- Ti2TaGe2(1 0 0) surface (space group P4/mbm), film thickness 6.8 Å: HSE06 hybrid DFT workfunction 4.2 eV
- Mn3Rh2Pt(10-10) surface (space group P-3m1), film thickness 3.7 Å: r2SCAN meta-GGA workfunction 4.3 eV
- Hf3MnIr2(1 1 0) surface (space group P4/mmm), film thickness 4.6 Å: DFT (PBEsol) workfunction 4.0 eV
- Ru3RhAl4(1 1 0) surface (space group P4/mmm), film thickness 6.3 Å: r2SCAN meta-GGA workfunction 4.8 eV
- MgZrRuRh(1 1 0) surface (space group F-43m), film thickness 4.5 Å: r2SCAN meta-GGA workfunction 4.2 eV
- V2GaC (space group P63/mmc), (10-10) surface, 10.0 Å film: DFT (PBEsol) workfunction 4.0 eV
- Sc2Pd2Ga(1 0 0) surface (space group Immm), film thickness 4.3 Å: AM05 workfunction 3.8 eV
- Hf5In2, (100) film, about 13 Å thick ({211} on the underlying cubic axes), with Nb for the outermost Hf: r2SCAN meta-GGA workfunction 3.9 eV